First-principles data

Within r2SCAN meta-GGA, a Ga atom (bonded to 4 O; 3.73 Å from the defect) at an O vacancy holding one H (charge +1; as H on metal; the missing O was bonded to 1 Ga and 3 Zn; nearest metals Ga at 1.7 Å, Zn at 2.0 Å, Zn at 2.1 Å, Zn at 2.6 Å and Zn at 3.4 Å) in amorphous mixed oxide of indium, gallium and zinc in the atomic proportions 1:3:6 (remark: such values missed their lab check; a learned potential made the glass) is found to have a quadrupole coupling C_Q of ⁷¹Ga of 19.4 MHz and a field-gradient asymmetry η of 0.73.
Within r2SCAN+rVV10 on rev-vdW-DF2 geometries, an ordered monolayer of the amine C4H11N (R-NH2 → RNH2*, R = butyl) on unfunctionalized TiN(100) (remark: not checked against measurements; a small difference, which magnifies errors) is found to have a reaction energy per added molecule (on going from 3.20 to 3.74 per nm², negative if favourable) of -0.8 eV and a reaction energy per added molecule (on going from 3.74 to 4.48 per nm², negative if favourable) of -1.0 eV.
The etch step (*N)SiF3 + HF(g) + H2O(g) → *NH + H2O(g) + SiF4(g) (HF breaking the last Si-N back bond, with H2O as the proton's relay; once the site has reacted with 2 HF) on β-Si3N4(0001) with 6.0 OH and 6.0 NH per nm² (1.50 nm² cell) was studied in r2SCAN+rVV10 (remark: not checked against measurements; the adsorbed state has already changed a bond; the reference surface relaxed to a lower form; the surface is metastable, as it has a lower form), where its co-adsorption energy of both molecules before reaction (negative if bound) equals -1.32 eV.
Within HSE06 hybrid DFT, a near-interface V_Si at SiO<sub>2</sub>/relaxed Si<sub>0.25</sub>Ge<sub>0.75</sub>(001) (8.0 Å into the Si0.25Ge0.75 from interface 1, at a site bonded to 3 Ge + 1 Si) (remark: one site in one model; includes a wider rearrangement of the stack; the carrier is trapped on other atoms nearby; not converged with the cell's size; this method missed its lab check) is found to have an effective correlation energy U (charge 0) of 0.32 eV.
Within harmonic transition-state theory on r2SCAN+rVV10//rev-vdW-DF2, the reaction Ir(Cp)* + O* → Ir(cyclo[CCHCHCHCH])* + OH* on Ir(100) (remark: the same calculation in rev-vdW-DF2 missed its lab check on barriers) is found to have a log10 of the forward rate constant in s⁻¹ (200 °C, per site at unit coverages) of -2.4, a log10 of the forward rate constant in s⁻¹ (300 °C, per site at unit coverages) of 0.2 and a log10 of the forward rate constant in s⁻¹ (400 °C, per site at unit coverages) of 1.9.
Within DLPNO-CCSD(T)/CBS//B3LYP-D4 plus ωB97M-V/SMD solvation, Ge–Si bond cleavage in GeH<sub>2</sub>(SiH<sub>3</sub>)-SiH<sub>3</sub> (a cluster model of SiGe) by F⁻ in aqueous solution (1 further explicit water, etchant at 1 mol/L, direct path with no adduct) (remark: this method missed its lab check; with so few waters the separated reactants lie too high, so the etchant seems too reactive) is found to have a Gibbs energy of the reactant complex relative to the separated reactants (25 °C) of 29.9 kJ/mol, a Gibbs energy of the first transition state relative to the separated reactants (Ge-F forms, Ge-O forms and Ge-Si breaks, 25 °C) of 138.9 kJ/mol, a Gibbs energy of the intermediate relative to the separated reactants (with the bond broken and a new group on the center, 25 °C) of 137.1 kJ/mol, a Gibbs energy of the second transition state relative to the separated reactants (H transfer, 25 °C) of 153.7 kJ/mol and a Gibbs energy of the product complex relative to the separated reactants (25 °C) of 49.1 kJ/mol.
the gas-phase oxidative addition of NH<sub>3</sub> to Mo(CH<sub>2</sub>CHCHCH<sub>2</sub>)<sub>2</sub> to form MoH(CH<sub>2</sub>CHCHCH<sub>2</sub>)<sub>2</sub>(NH<sub>2</sub>) was studied in PW6B95-D3(BJ)//ωB97X-D3(BJ) (remark: the same calculation in ωB97M-V missed its lab check on activation energies), where its activation enthalpy at 298 K (from separated reactants, triplet path) equals 72.2 kJ/mol.
Within DFT (PBEsol), the band of the antisymmetric C-H stretch of CH3 bonded to Ga (4 modes per cell) at the reacting site after the step Hf-O-H* + GaMe3 → Hf-O-GaMe2* + CH4 (earlier: HfCl4 binds at O-H and loses Cl as HCl, then H2O replaces the grafted group's Cl with OH, releasing HCl (three times)) on α-cristobalite SiO2(101) with 4.9 single silanols per nm² (1.6 nm² cell) (remark: such values missed their lab check in r2SCAN+rVV10; the product may have lower forms) is found to have a harmonic wavenumber (intensity-weighted mean) of 3051 cm-1.
An O atom (bonded to 2 In and 1 Zn; 2.82 Å from the defect) at an O vacancy (charge +2; the missing O was bonded to 3 In; nearest metals In at 2.2 Å, In at 2.5 Å, In at 3.1 Å, Ga at 3.5 Å and In at 3.5 Å) in amorphous In-Ga-Zn oxide (In:Ga:Zn = 3:1:1) was studied in r2SCAN meta-GGA (remark: such values missed their lab check; a learned potential made the glass), where its quadrupole coupling C_Q of ¹⁷O equals -5.80 MHz and its field-gradient asymmetry η equals 0.60.
The reaction La-O + HBr → La-Br + H-O of one molecule with one La-O bond in a-La<sub>2</sub>O<sub>3</sub> (at one 2.36 Å bond picked for a low product, with the attacked La bonded to 6 O, and the leaving O to 3 La at angles of 105° and 114° to the bond) was studied in PBE0-D3(BJ) on r2SCAN+rVV10 geometries (remark: a learned potential made the glass), where its calculated gap of the cell at Γ (before the molecule comes) equals 5.41 eV.
P substituting for Al at the IrAl(110)/Ta-terminated WC-type TaN(0001) coincidence interface (one solute atom per 1.14 nm², matched at 9:16 surface cells, rotated by 5.9°, TaN strained by -0.4% and -4.2%) was studied in DFT (PBEsol) (remark: the same calculation in r2SCAN missed its lab check; an idealized interface, with no sites tried inside the TaN; the conductor would break within itself first), where its Rice-Wang change in the work of separation per solute atom (negative if embrittling) (solute on the IrAl fracture surface) equals -0.56 eV.
the reaction CH<sub>3</sub>NHCH<sub>2</sub>CH<sub>2</sub>N(CH<sub>3</sub>)CH<sub>3</sub>* → CH<sub>3</sub>N(CH<sub>3</sub>)CH<sub>2</sub>CH<sub>2</sub>NCH<sub>3</sub>* + H* on NiAl(100) was studied in non-spin-polarized r2SCAN+rVV10//rev-vdW-DF2 (remark: the same calculation in rev-vdW-DF2 missed its lab check; these minima needn't be the lowest), where its forward barrier from the local minimum just before the transition state equals 0.796 eV and its reverse barrier from the local minimum just after the transition state equals 1.157 eV.
Within rev-vdW-DF2, the band of the bend of CH bonded to two C and N (the higher in wavenumber of 2 such; 2 modes per cell) at the reacting site after the step SiH3(NiPr2) → SiH3* + NiPr2* on bare Ru(0001) (1.0 nm² cell) (remark: not checked against measurements; the product may have lower forms) is found to have an infrared intensity (per cell, field normal to the surface) of 11 km/mol.
an additional tin atom in the amorphous Cu<sub>50</sub>Zr<sub>50</sub> matrix (relaxed from the largest voids, mean over sites) was studied in r2SCAN meta-GGA (remark: this method missed its lab check; a learned potential made the glass; other atoms move most in some hops; single hops understate the barrier to diffusion), where its barrier of the easiest single hop equals 1.14 eV.
Si–N bond cleavage in Si(NH<sub>2</sub>)(OH)<sub>2</sub>-N(SiH<sub>3</sub>)<sub>2</sub> (a silicon nitride cluster model) by OH⁻ with N(CH<sub>3</sub>)<sub>4</sub>⁺ in aqueous solution (3 further explicit waters, etchant at 1 mol/L, its parts already together, associative path) was studied in ωB97M-V/SMD//B3LYP-D4 (remark: this method missed its lab check), where its Gibbs energy of the reactant complex relative to the separated reactants (25 °C) equals -15.5 kJ/mol, its Gibbs energy of the first transition state relative to the separated reactants (Si-O forms, 25 °C) equals 41.6 kJ/mol, its Gibbs energy of the first intermediate relative to the separated reactants (adduct, 25 °C) equals 12.7 kJ/mol, its Gibbs energy of the second transition state relative to the separated reactants (H transfer, 25 °C) equals 36.8 kJ/mol, its Gibbs energy of the second intermediate relative to the separated reactants (adduct, 25 °C) equals 2.8 kJ/mol and its Gibbs energy of the third intermediate relative to the separated reactants (adduct, 25 °C) equals -7.0 kJ/mol.
the gas-phase reaction Ru(C2H5)Cp(CO)2 + Si(O)(OSiH3)2 → Ru(OSi(OSiH3)2(CH2CH3))Cp(CO)2 (second reactant: a molecular model of a silanone, which is an Si=O; surface modeled: silica) was studied in PW6B95-D3(BJ)//ωB97X-D3(BJ) (remark: not checked against measurements), where its transition-state enthalpy at 298 K (relative to the separated reactants, singlet path, step 1 of 2) equals -7.8 kJ/mol.
Within LAK on r2SCAN geometries, an O atom (bonded to 2 In and 2 Ga; 3.36 Å from the defect) at an O vacancy (charge +2; the missing O was bonded to 3 In and 1 Ga; nearest metals In at 2.4 Å, In at 2.5 Å, In at 2.5 Å, Ga at 2.5 Å and Ga at 3.2 Å) in amorphous mixed oxide of indium, gallium and zinc in the atomic proportions 1:4:1 (remark: such values missed their lab check; a learned potential made the glass; includes a lasting rearrangement of the glass) is found to have a quadrupole coupling C_Q of ¹⁷O of -2.39 MHz.
Within r2SCAN ΔSCF on r2SCAN+rVV10 geometries, a B atom (in BCl2; bonded to 2 Cl, and to Si of the surface) of reacted BCl3 (split into BCl2 (on Si) and Cl (on Si)) on clean Si(111)(2×2), adatom–rest-atom model (coverage 0.65 per nm²) (remark: not checked against measurements; the real surface's full reconstruction is left out; other products may be lower) is found to have an initial-state part of the B 1s shift (relative to B bonded to 3 Cl in gaseous BCl3) of -1.31 eV.
Ta_1 on Zr(0001) was studied in transition-state theory on RPBE with PBEsol's prefactor (remark: the same calculation in r2SCAN+rVV10 missed its lab check on barriers; the program warned about an electronic state; the slab's magnetism may be an artefact; only a scale, as the barrier is under 3 kT), where its rate per path of hopping in the easiest direction (250 °C) equals 7.3e+10 s⁻¹ and its rate per path of hopping in the easiest direction (400 °C) equals 1.4e+11 s⁻¹.
Au at an Ru site in a-Ru<sub>46</sub>W<sub>28</sub>N<sub>26</sub> (mean over sites) was studied in PBEsol on r2SCAN geometries (remark: not checked against measurements; a learned potential made the glass; only 1 site gave a value; sites were chosen for an easy hop of the host's atom), where its binding energy to a neighbouring Ru vacancy (positive if they attract) equals 0.68 eV and its barrier to hop into a neighbouring Ru vacancy equals 0.40 eV.
Within ωB97M-V/SMD//B3LYP-D4 with no outer waters, [WO<sub>2</sub>(C<sub>4</sub>H<sub>4</sub>O<sub>5</sub>)(OH)]⁻ dissolved in water (distorted octahedral, singlet, ligand bound by 1 alcohol O and 2 carboxyl O, protonated at carboxyl O; ligand, in any protonation state: L-malate) is found to have a Wiberg bond order from W to the ligand's alcohol O of 0.72, a lowest Wiberg bond order from W to the ligand's carboxyl O of 0.13, a highest Wiberg bond order from W to the ligand's carboxyl O of 0.34, a lowest Wiberg bond order from W to oxo of 1.59, a highest Wiberg bond order from W to oxo of 1.62 and a Wiberg bond order from W to hydroxide of 0.78.
Within r2SCAN ΔSCF on r2SCAN+rVV10 geometries, a Ga atom (in C2H6Ga; bonded to 2 C, and to Si of the surface) of the adsorbed product of the step Si-H* + GaMe3 → Si-GaMe2* + CH4 on Si0.5Ge0.5(100)-(2×1), with one H on each dimer atom (coverage 0.82 per nm²) (remark: not checked against measurements; one random arrangement of the alloy; the product may have lower forms) is found to have a core-level Ga 2p3/2 binding-energy shift (relative to Ga bonded to 3 C in gaseous GaMe3) of -1.44 eV, an initial-state part of the Ga 2p3/2 shift (relative to Ga bonded to 3 C in gaseous GaMe3) of 0.81 eV and a final-state (screening) part of the Ga 2p3/2 shift (relative to Ga bonded to 3 C in gaseous GaMe3) of -2.25 eV.
Within r2SCAN+rVV10, F<sub>2</sub> adsorbed on fluorinated bixbyite In<sub>2</sub>O<sub>3</sub>(111) with 3.4 bridging F per nm² (coverage 0.56 per nm², intact) (remark: at best metastable, as a reacted form is lower in r2SCAN+rVV10) is found to have a shortest bond from adsorbate F to surface In of 2.31 Å and a largest change in F-F bond length on adsorption of 0.200 Å.
Within HSE06 hybrid DFT, a V_O defect in the vicinity of the interface between Al<sub>2</sub>O<sub>3</sub> and the In-terminated (001) surface of InP (5.8 Å into the amorphous Al2O3 from interface 1, the upper cation-terminated (001) face of InP against Al2O3, at a site bonded to 3 Al) (remark: one site in one model; one charge is only metastable; a nearby site is lower; a lower state of another sort isn't counted; not converged with the cell's size; a lower structure may be missing; this method missed its lab check; includes rebonding) is found to have a mass-weighted displacement ΔQ between the charge states (+2/0) of 17.2 amu^½ Å.